DFT results

## regular Si atom (as a self-trapping site) near the interface of La-doped HfO2/SiO2 on Si(001), O-coordinated site (CN = 4) in a-HfO₂, d = 0.6 Å from interface 2, the first SiO₂/HfO₂ junction
TASK results
remark: one site in one model; shallow levels aren't counted
most stable charge state over the full Si bandgap: 0.00 e